1. aqueous equilibrium [VO2F2]⁻ + HF + H2O ⇌ [VOF3(OH)(H2O)]⁻: DLPNO-CCSD(T)/CBS//B3LYP-D4 plus ωB97M-V/SMD solvation with no outer waters (remark: not checked against measurements, and ωB97M-V/SMD's mean absolute error on binding constants is 8.1 log units; a large T1 diagnostic) log10(Keq) at T = 25 °C -4.2
2. gaseous NbO(OH)2, name: dihydroxooxoniobium: binary-encounter-Bethe (BEB) theory on Hartree-Fock orbitals with an ωB97M-V threshold (remark: not checked against measurements; Hartree-Fock's electronic state may differ from DFT's) total electron-impact ionization cross section at 8 eV 0.00110 Å², total electron-impact ionization cross section at 10 eV 0.201 Å², total electron-impact ionization cross section at 12 eV 0.390 Å², total electron-impact ionization cross section at 15 eV 0.961 Å², total electron-impact ionization cross section at 20 eV 2.70 Å², total electron-impact ionization cross section at 30 eV 5.39 Å²
3. methylated amorphous SiO2 with 2.8 × 10¹⁴ Si-CH3/cm² and 1.4 × 10¹⁴ OH/cm² (SiOCH model), 1-hexene adsorbed, 1.45 nm² supercell: r²SCAN+rVV10 (remark: one patch of a glass that a learned potential made; the slab may have a lower form) closest approach of the molecule's C to any surface H atom 2.20 Å, net Bader charge of the adsorbed molecule 0.03 e
4. amorphous InGaZnO4 cooled from the melt at 270 K/ps, O atom (of a hydroxyl; neighbours Zn at 1.86 Å (which has 3 O), Zn at 1.96 Å (5 O); H at 0.983 Å; 0.98 Å from the defect) at interstitial H (charge +1; as a hydroxyl; nearest metals Zn at 2.3 Å, Zn at 2.4 Å, Ga at 2.5 Å, Ga at 2.8 Å and In at 3.2 Å), convolved with a 1 eV broadening function, energies calibrated on the observed peak of ZnO: r²SCAN with half a core hole (remark: such values missed their lab check; a learned potential made the glass) photon energy at which the O K-edge absorption cross section first reaches 0.25 Mb 533.42 eV, O K-edge XAS centroid (528–548 eV) 540.29 eV, O K-edge XANES peak energy (peak 1 of 4) 537.6 eV, absorption peak position E_peak at the O K edge (peak 2 of 4) 539.6 eV, position of the 3rd of 4 oxygen K-edge X-ray absorption peaks 542.2 eV, O K-edge XAS peak position (4th of 4 peaks) 544.8 eV
5. Σ25 (430)[001] symmetric tilt grain boundary in rock-salt MgO: DFT-HSE06 (remark: from thin grains and few k-points, so it can be tenths of an eV off; the two grains' band edges are offset, which narrows the gap; may depend on the cell's size) computed energy gap Eg 5.31 eV, position of the highest occupied level relative to the bulk valence band edge 0.65 eV, lowest unoccupied level relative to the bulk CBM -0.54 eV
6. yttrium monosilicide (YSi) [Cmcm, No. 63], C interstitial: DFT-r2SCAN defect relaxation volume (192-site supercell) 6.5 Å3, d_min(defect–Si) 2.04 Å, net atomic charge of the C defect atom from Bader analysis -2.26 e
7. production of CH⁻ plus CF by dissociative attachment of a free electron to vapor-phase C2HF, parent molecule: fluoroacetylene: PBE0-D3(BJ)//ωB97X-D3(BJ) (remark: not checked against measurements) 0 K thermochemical threshold energy 6.25 eV
8. the 180° domain wall on (11-20) in wurtzite MgSe, the armchair inversion boundary, at -3% biaxial strain across the polar axis: DFT-r2SCAN (remark: not checked against measurements) DW energy 114.5 mJ/m², Ea for one-step motion of the whole domain wall, per unit area 128.0 mJ/m², difference in polarization between the domains on either side of the wall 111.4 μC/cm²
9. Ga-substituted Al0.67Sc0.33N in the zinc blende structure, with a Ga cation site fraction of 50%, zero external stress, random alloy modelled by one Ga24Sc16Al8N48 SQS: r²SCAN+rVV10 (remark: not checked against measurements) ΔE vs. wurtzite (B4) 68.6 meV per formula unit
10. aqueous half-reaction [MoO2Cl2(OH)]²⁻ + H2O + H⁺ + e⁻ ⇌ [MoCl2(OH)4]²⁻: r²SCAN-D4/SMD//B3LYP-D4 with no outer waters (remark: the same calculation in ωB97M-V/SMD missed its lab check; the method's mean absolute error on like measurements is 0.26 V) standard reduction potential on the SHE scale -0.47 V
11. rhodium aluminide (RhAl) [Pm-3m, No. 221], random vacancies on the Al sublattice, c = 11.8/100 per lattice site, or 24% relative to Al sites only: DFT-PBEsol D_calc 8.31 g/cc, ΔV/V0 vs. the defect-free crystal with equal site count (uncertainty ≥ 0.5 percentage points) -5.9 %
12. cation-deficient wurtzite AlN with 6.25% of cation sites vacant to compensate Zr on 18.8% of cation sites, cell relaxed to zero stress, single Al36Zr9N48 SQS, all units switched together via the layered hexagonal phase: r²SCAN+rVV10 mean anion displacement relative to the cations 1.031 Å, Z* of an anion averaged over its travel -2.95 e
13. SiH3(NMe2) adsorbed on bare Ge(100), with buckled dimers (p(2×2)), coverage 0.78 per nm², intact: r²SCAN+rVV10 E_def(surface) 0.21 eV, adsorbate contribution to the deformation energy 0.26 eV, adsorbate-surface interaction energy relative to the deformed fragments -1.91 eV, non-local van der Waals contribution to the adsorption energy -0.40 eV
14. gas-phase reaction Bi(NMe2)3 → Bi(NMe2)2 + NMe2: ωB97M-V//PBE0-D3(BJ) (remark: not checked against measurements) BDE at 298 K 186.3 kJ/mol, free energy change ΔG for the reaction at 298 K, 1 bar 126 kJ/mol, free energy change ΔG for the reaction at 500 K, 1 bar 85 kJ/mol, free energy change ΔG for the reaction at 700 K, 1 bar 45 kJ/mol
15. w-GaN:Y with Y at 33.3% of cation sites, (0001) film, εxx = εyy = -2%, single SQS cell (Ga32Y16N48), single ferroelectric domain: r²SCAN+rVV10 e33^clamped-ion -0.91 C/m2, internal-strain part of the piezoelectric stress constant e33 2.24 C/m2, elastic constant C33 without internal-strain relaxation 354 GPa
16. one Fe atom on a free-standing 1H-WS2 sheet with an O impurity on one S site of the upper surface, at its adsorption site for approach from above, sheet supercell of 81 atoms: r²SCAN+rVV10 highest occupied molecular orbital (HOMO) energy with respect to the vacuum on the atom's side of the sheet -4.40 eV, lowest unoccupied level relative to vacuum on the atom side -4.00 eV
17. adsorbed SiClI3 on Si-terminated Mo5Si3(110): detailed balance with unit sticking on r²SCAN+rVV10//rev-vdW-DF2 (remark: the same calculation in rev-vdW-DF2 missed its lab check on binding energies; some starts fell apart, so it may be short-lived) log10 k_des (s⁻¹) at 200 °C -7.6, log10 k_des (s⁻¹) at 300 °C -3.3, log10 k_des (s⁻¹) at 400 °C -0.2
18. gaseous WHF, name: fluorohydridotungsten: ωB97X-D3(BJ) Hirshfeld charge of the tungsten atom 0.38 e, Hirshfeld charge of the hydrogen atom -0.13 e, Hirshfeld charge of the fluorine atom -0.25 e, spin population (Hirshfeld) of the tungsten atom 3.86, spin population (Hirshfeld) of the hydrogen atom 0.04, spin population (Hirshfeld) of the fluorine atom 0.10
19. elementary step CH3C(O)2CHC(CH2)O* + * → CH3C(O)2CC(CH2)O* + H* on Rh(211): optB88-vdW//rev-vdW-DF2 (remark: the same calculation in rev-vdW-DF2 missed its lab check) activation energy (Ea) relative to the adsorbed reactant state 0.82 eV
20. InAs:Cd (F-43m, N_Cd = 5.6×10²⁰ cm⁻³, 3.12% of In sites), non-SOC calculation, ordered array of charge-neutral dopants, undoped r2SCAN+rVV10 cell parameters: HSE06 on r²SCAN geometries (remark: not checked against measurements) p/NA 1, computed band gap Eg of the undoped host 0.381 eV
21. F on O's site in amorphous In-Ga-Zn oxide (In:Ga:Zn = 1:4:1), at an O site originally bonded to Ga at 1.81 Å, Ga at 1.93 Å, Ga at 1.94 Å: DFT-HSE06 (remark: a learned potential made the glass; not checked against measurements; one site in one model) O vacancy filling energy relative to ½F2 (q = 0 empty, q = +1 filled, EF at the CBM, negative if exothermic) -4.29 eV, O vacancy filling energy relative to ½F2 (q = +2 empty, q = +1 filled, EF at the CBM, negative if exothermic) -5.25 eV
22. Cu2As [P4/nmm, No. 129]: DFT-PBEsol (remark: not checked against measurements) electron-phonon interaction constant lambda 0.427, a-axis transport EPC constant 0.471, λtr,c 0.413, logarithmic average phonon frequency ω_log 10.9 meV
23. non-crystalline HfO2 with 6.7 surface OH groups per square nanometer, reaction HfCl4 → HfCl3* + Cl* at a full inhibitor layer of ethanol (bound by EtOH + OH* → C2H5O* + H2O; 5.9 per nm²), less one molecule per cell,, 1.19 nm² supercell: r²SCAN+rVV10 (remark: not checked against measurements; one patch of a glass that a learned potential made; the top may be a constrained point on the way into the layer) apparent barrier (transition state vs. separated reactants) -0.99 eV, shift of the transition-state energy by the inhibitor, inhibited less uninhibited surface, each at its best site 1.28 eV
24. Si(110) with H termination away from the reaction site, reaction C2H2(g) → C2H2* (addition to dangling bonds; one C atom bonds to each site) at two top atoms that surface each other across a trough (bare Ge and bare Ge), 1.25 nm² surface cell: r²SCAN+rVV10 (remark: this method missed its lab check on barriers; a lower path may exist) surface reaction barrier from the adsorbed reactant, E_act 0.08 eV, apparent activation energy (TS relative to the separated reactants) -0.07 eV, Ea,rev 2.15 eV, overall kinetic barrier (largest cumulative energy climb between any state and a later one) 0.08 eV
25. elementary step AlH(CH3)Cl* → AlHCl* + CH3* on CoAl(110) with mixed Al/Co termination: r²SCAN+rVV10//rev-vdW-DF2 (remark: this method puts whole depositions too far uphill; the slab's lower magnetic state isn't used) ΔE_rxn (species adsorbed separately) -0.48 eV
26. amorphous Al2O3 surface at a coverage of 7.2 F atoms per nm², C atom (bonded to H and 3 F) of intact adsorbed CHF3, adsorption density 0.90 nm⁻²: HSE06 ΔSCF on r²SCAN+rVV10 geometries (remark: not checked against measurements; one small patch, and a learned potential made the glass; the surface is metastable, as it has a lower form; less sure, as electrons probably drifted into a level that the hole pulls down) ΔBE(C 1s) vs. C bonded to H and 3 F in CHF3(g) 0.32 eV
27. isolated iridium adatom on a two-layer pseudomorphic iridium film on the (0001) surface of ruthenium: DFT-PBEsol (remark: not checked against measurements; the added element's arrangement is assumed) Ea for hopping along the fast-diffusion direction 0.457 eV
28. (Ca, Si)-codoped w-Al0.75Sc0.25N with Ca on 2.08% and Si on 2.08% of cation sites, zero external stress, random alloy modelled by one Al34Sc12SiCaN48 SQS: DFT-HSE06 static dielectric constant perpendicular to c at fixed strain 9.02, c-axis static dielectric constant, strain-clamped 11.91
29. bare Mo(110), reaction Mo(MeCp)(CO)2(NO) → O* + C8H7MoNO2* (Mo(MeCp)(CO)2(NO) = dicarbonyl(methylcyclopentadienyl)(nitrosyl)molybdenum) at a full inhibitor layer of acetic acid (bound by AcOH → C2H3O* + O* + ½ H2; 3.9 per nm²), less one molecule per cell,, 1.54 nm² cell: optB88-vdW//r²SCAN+rVV10 (remark: not checked against measurements) reaction energy before product desorption, relative to the separated reactants -5.59 eV
30. gaseous GeCl(OH)2⁻, singlet, anion of: chlorodihydroxogermanium: ωB97X-D3(BJ) Hirshfeld charge of the germanium atom 0.09 e, Hirshfeld charge of the chlorine atom -0.45 e, min. Hirshfeld charge, single OH ligand -0.33 e, most positive Hirshfeld (stockholder) charge on a coordinated OH group -0.31 e
31. B-diniobium pentoxide [C2/c, No. 15], Mo on the Nb site: r²SCAN with HSE06 band edges (remark: such peaks were too low in GaN) emission peak energy for radiative hole capture in charge state 0 2.37 eV
32. Cu (fcc)/Re2Al (C11b) interface in the (111)/(103) orientation, listed bottom to top, common cell with 18:5 surface unit cells, peak strain 1.5%, successive crystals' close-packed directions rotated 3°: DFT-r2SCAN (remark: an idealized interface) interlayer separation at the Cu/Re2Al interface, Cu underneath 2.20 Å, minimum Cu-Al interatomic distance, lower Cu to upper Re2Al 2.48 Å, minimum Cu-Re interatomic distance, lower Cu to upper Re2Al 2.58 Å